When RuNiSi2 (space group P21) is calculated with DFT (r2SCAN), the shortest interatomic distance d$_{min}$ is 2.348 angstrom.